Formula, Symmetry, Case, Method, Remark, Surface energy (at mid-range chemical potentials) [J/m^2]
Ni2Si, Pnma, "(102) surface, outer planes as cut: Ni/Ni2/Ni/Ni at depths of 0.0/0.5/0.7/0.8 Å, axes: 5.0 × 3.7 × 7.0 Å", RPBE//rev-vdW-DF2, not checked against measurements, 2.22